- orthorhombic Sr3Ir2Sb3 (Cmcm, orthorhombic): r²SCAN+rVV10 reflectivity (450 nm) 36 %, reflectivity (550 nm) 39 %, reflectivity (633 nm) 39 %, reflectivity (650 nm) 40 %
- La3InS6 (Cmc21): r²SCAN+rVV10 enthalpy of formation -2.1 eV/atom
- orthorhombic Nb4PdIn (Cmmm, orthorhombic): DFT-r2SCAN C11 227 GPa, C12 119 GPa, C13 145 GPa, C22 274 GPa, C23 103 GPa, C33 245 GPa
- orthorhombic ScW6Mo5 (Immm, orthorhombic): DFT-r2SCAN electronic DOS at the Fermi energy 0.50 per eV per atom
- trigonal RbSrAcCl6 (P-31c, trigonal): r²SCAN+rVV10 rubidium 4p occupation number per atom 6.0, barycentre of the filled part of the Rb 4p band referenced to the valence band edge E_v -7.97 eV, actinium 6d occupation number per atom 1.5, actinium 5f occupation number per atom 0.5, barycentre of the filled part of the Ac 5f band referenced to the valence band edge E_v -0.65 eV, chlorine 3p occupation number per atom 5.6
- orthorhombic AgGa (Pmmn, orthorhombic): DFT-r2SCAN orbital-resolved DOS at E_F for Ag 4d (eV⁻¹ per Ag atom) 0.051, orbital-resolved DOS at E_F for Ga 4s (eV⁻¹ per Ga atom) 0.096, orbital-resolved DOS at E_F for Ga 4p (eV⁻¹ per Ga atom) 0.29
- Mg2Co3Ga (P63/mmc): r²SCAN + spin-orbit coupling cobalt orbital moment m_orb for S ∥ c 0.080 μ_B, orbital magnetic moment of cobalt with spins along the a axis 0.061 μ_B
- trigonal TiNbAlC (P-3m1, trigonal): DFT-r2SCAN enthalpy of formation -0.7 eV/atom
- tetragonal PdAg5Au4 (P4/mmm, tetragonal): DFT-r2SCAN shortest Pd–Ag distance 2.81 Å, closest Ag–Ag contact distance 2.89 Å, closest Au–Au contact distance 2.89 Å
- monoclinic K2NaSmCl6 (P21/c, monoclinic): r²SCAN+rVV10 electron effective mass m_e* along the b direction 10 mₑ, effective electron mass at 11° to the a direction 14 mₑ, electron m* at 11° relative to the a–b plane normal 21 mₑ
- trigonal Pt3Cu2 (P-3m1, trigonal): DFT-r2SCAN orbital-resolved DOS at E_F for Pt 5d (eV⁻¹ per Pt atom) 0.85, orbital-resolved DOS at E_F for Cu 3d (eV⁻¹ per Cu atom) 0.32
- tetragonal Mg2NiPd9 (P4/mmm, tetragonal): DFT-r2SCAN enthalpy of formation -0.3 eV/atom
- Zn2CoCl6 (C2/c): DFT-HSE06 maximum magnitude of the atomic-sphere moment μ(Co) 2.62 μ_B
- tetragonal tantalum disilicide (TaSi2) (I4/mmm, tetragonal): DFT-r2SCAN reflectivity (450 nm) 44 %, reflectivity (550 nm) 47 %, reflectivity (633 nm) 48 %, reflectivity (650 nm) 47 %
- monoclinic Rb2NaCrO4 (P21, monoclinic): r²SCAN+U density of states effective mass for electrons 13 mₑ, 300 K effective density of conduction-band states N_C 1.1e+21 cm^-3, energy offset of the next same-spin conduction band 0.00 eV, absolute energy difference between the majority- and minority-spin conduction band edges 0.82 eV, effective hole mass 20 mₑ, density of states effective mass of holes 10 mₑ
- trigonal Pd2InTe3 (P-3m1, trigonal): r²SCAN+rVV10 computed electronic band gap E_g with SOC included 0.00 eV